A Zn atom (bonded to 4 O; 2.94 Å from the defect) at an O vacancy holding one H (charge -1; as H on metal; the missing O was bonded to 1 In and 2 Ga; nearest metals Ga at 1.6 Å, Ga at 1.8 Å, In at 2.3 Å, Zn at 3.2 Å and Zn at 3.2 Å) in reduced-density amorphous InGaZnO₄ (ρ = 4.75 g cm⁻³) was studied in HSE06 on r²SCAN geometries (remark: such values missed their lab check; a learned potential made the glass; metals trap two of the electrons, and in HSE06 such forms are almost never as stable as charge +1; the sign means little, as η is near 1), where its quadrupole coupling C_Q of ⁶⁷Zn equals -27.6 MHz.

Within HSE06 on r²SCAN geometries, a Zn atom (bonded to 4 O; 3.86 Å from the defect) at interstitial H (charge -1; as a hydroxyl; nearest metals In at 2.3 Å, Zn at 2.4 Å, Zn at 2.6 Å, In at 2.7 Å and Zn at 2.7 Å) in amorphous In-Zn oxide (In:Zn = 1:3) (remark: such values missed their lab check; a learned potential made the glass; it may ionize in a larger cell; metals trap two of the electrons, and in HSE06 such forms are almost never as stable as charge +1) is found to have a quadrupole coupling C_Q of ⁶⁷Zn of 10.8 MHz.

A Zn atom (bonded to 4 O; to 5 O without the defect; 2.61 Å from the defect) at an O vacancy (charge 0; the missing O was bonded to 2 In and 2 Zn; nearest metals In at 1.7 Å, Zn at 2.1 Å, In at 2.2 Å, Zn at 2.6 Å and Ga at 3.2 Å) in a-InGaZnO (In:Ga:Zn = 3:1:1) was studied in r2SCAN (remark: such values missed their lab check; a learned potential made the glass), where its quadrupole coupling C_Q of ⁶⁷Zn equals 14.7 MHz and its field-gradient asymmetry η equals 0.61.

A Zn atom (bonded to 4 O; 3.97 Å from the defect) at an O vacancy holding two H (charge +2; as one H on metal and a hydroxyl; the missing O was bonded to 3 In and 1 Zn; nearest metals Zn at 1.9 Å, In at 2.2 Å, In at 2.2 Å, In at 2.7 Å and Zn at 3.3 Å) in In-Zn-O in the amorphous phase (In:Zn at. ratio 1:1) was studied in r2SCAN (remark: such values missed their lab check; a learned potential made the glass; the structure isn't a minimum in HSE06), where its quadrupole coupling C_Q of ⁶⁷Zn equals -12.8 MHz and its field-gradient asymmetry η equals 0.37.

A Zn atom (bonded to 4 O at 1.92 to 2.10 Å) in a-InGaZnO (In:Ga:Zn = 4:2:3) (defect-free, quenched sample 2) was studied in r2SCAN (remark: such values missed their lab check; a learned potential made the glass), where its quadrupole coupling C_Q of ⁶⁷Zn equals 27.6 MHz and its field-gradient asymmetry η equals 0.65.

A Zn atom (bonded to 4 O; 3.51 Å from the defect) at an O vacancy holding one H (charge -1; as H on metal; the missing O was bonded to 2 In, 1 Ga and 1 Zn; nearest metals In at 1.8 Å, In at 1.9 Å, In at 2.7 Å, In at 3.3 Å and Ga at 3.6 Å) in a-InGaZnO (In:Ga:Zn = 5:1:3) was studied in LAK on r²SCAN geometries (remark: such values missed their lab check; a learned potential made the glass; it may ionize in a larger cell; metals trap two of the electrons, and in HSE06 such forms are almost never as stable as charge +1), where its quadrupole coupling C_Q of ⁶⁷Zn equals 11.9 MHz.

A Zn atom (bonded to 4 O; 3.25 Å from the defect) at an O vacancy holding one H (charge -1; as H on metal; the missing O was bonded to 2 In, 1 Ga and 1 Zn; nearest metals Ga at 1.9 Å, Zn at 1.9 Å, In at 2.1 Å, In at 2.3 Å and In at 3.7 Å) in a-InGaZnO (In:Ga:Zn = 3:1:2) was studied in HSE06 on r²SCAN geometries (remark: such values missed their lab check; a learned potential made the glass; metals trap two of the electrons, and in HSE06 such forms are almost never as stable as charge +1), where its quadrupole coupling C_Q of ⁶⁷Zn equals -20.8 MHz.

Within r2SCAN, a Zn atom (bonded to 4 O; 2.65 Å from the defect) at interstitial H (charge +1; as a hydroxyl; nearest metals In at 2.5 Å, Zn at 2.5 Å, Zn at 2.5 Å, Zn at 2.7 Å and In at 2.8 Å) in a-InGaZnO (In:Ga:Zn = 1:1:4) (remark: such values missed their lab check; a learned potential made the glass; includes a lasting rearrangement of the glass) is found to have a quadrupole coupling C_Q of ⁶⁷Zn of 22.3 MHz and a field-gradient asymmetry η of 0.69.

A Zn atom (bonded to 5 O; 2.75 Å from the defect) at interstitial H (charge -1; as a hydroxyl; nearest metals Ga at 2.4 Å, Zn at 2.5 Å, Zn at 2.6 Å, Zn at 2.7 Å and Ga at 2.9 Å) in amorphous In-Ga-Zn oxide (In:Ga:Zn = 1:3:6) was studied in LAK on r²SCAN geometries (remark: such values missed their lab check; a learned potential made the glass; metals trap two of the electrons, and in HSE06 such forms are almost never as stable as charge +1; includes a lasting rearrangement of the glass), where its quadrupole coupling C_Q of ⁶⁷Zn equals 10.4 MHz.

A Zn atom (with a share of the trapped electrons; neighbours O at 1.92, 2.04 and 2.10 Å; nearest metal In at 2.52 Å; 4.68 Å from the defect) at an O vacancy holding one H (charge -1; as H on metal; the missing O was bonded to 1 In, 1 Ga and 2 Zn; nearest metals Ga at 1.5 Å, Zn at 1.9 Å, Zn at 2.6 Å, In at 2.7 Å and Ga at 3.6 Å) in a-InGaZnO (In:Ga:Zn = 1:3:2) was studied in LAK on r²SCAN geometries (remark: such values missed their lab check; a learned potential made the glass; it may ionize in a larger cell; metals trap two of the electrons, and in HSE06 such forms are almost never as stable as charge +1), where its quadrupole coupling C_Q of ⁶⁷Zn equals -22.0 MHz and its field-gradient asymmetry η equals 0.80.

Within LAK on r²SCAN geometries, a Zn atom (bonded to 4 O at 1.92 to 2.10 Å) in Ga-Zn-O in the amorphous phase (Ga:Zn at. ratio 1:5) (defect-free, quenched sample 2) (remark: such values missed their lab check; a learned potential made the glass) is found to have a quadrupole coupling C_Q of ⁶⁷Zn of 23.9 MHz.

A Zn atom (bonded to 5 O; 3.56 Å from the defect) at an O vacancy holding one H (charge -1; as H on metal; the missing O was bonded to 4 Zn; nearest metals Zn at 1.8 Å, Zn at 1.9 Å, Zn at 2.4 Å, Zn at 2.6 Å and Zn at 3.2 Å) in In-Zn-O in the amorphous phase (In:Zn at. ratio 1:5) was studied in LAK on r²SCAN geometries (remark: such values missed their lab check; a learned potential made the glass; it may ionize in a larger cell; metals trap two of the electrons, and in HSE06 such forms are almost never as stable as charge +1), where its quadrupole coupling C_Q of ⁶⁷Zn equals 20.0 MHz.

Within HSE06 on r²SCAN geometries, a Zn atom (bonded to 4 O; 3.29 Å from the defect) at an O vacancy (charge 0; the missing O was bonded to 2 In and 2 Zn; nearest metals Zn at 1.7 Å, In at 2.2 Å, In at 2.6 Å, Zn at 3.0 Å and Ga at 3.1 Å) in a-InGaZnO (In:Ga:Zn = 1:1:2) (remark: such values missed their lab check; a learned potential made the glass) is found to have a quadrupole coupling C_Q of ⁶⁷Zn of -25.0 MHz.

A Zn atom (neighbours O at 1.91, 2.04 and 2.04 Å; H at 1.71 Å; nearest metal Zn at 2.78 Å; 1.71 Å from the defect) at an O vacancy holding two H (charge +2; as one H on metal and a hydroxyl; the missing O was bonded to 1 In, 1 Ga and 2 Zn; nearest metals Zn at 1.8 Å, Zn at 2.0 Å, Ga at 2.2 Å, In at 2.9 Å and Zn at 3.3 Å) in amorphous In-Ga-Zn oxide (In:Ga:Zn = 2:1:2) was studied in LAK on r²SCAN geometries (remark: such values missed their lab check; a learned potential made the glass), where its quadrupole coupling C_Q of ⁶⁷Zn equals 21.7 MHz and its field-gradient asymmetry η equals 0.68.